InSbSe, sheet | GGA-PBEsol | calculated widest DOS gap near the Fermi level E_F 1.383 eV | calculated energy gap between occupied and unoccupied states 1.383 eV
YVN2 [P6_3/mmc], neutral yttrium vacancy, periodic cell with 32 atoms | HSE06 | calculated energy gap between occupied and unoccupied states 0.000 eV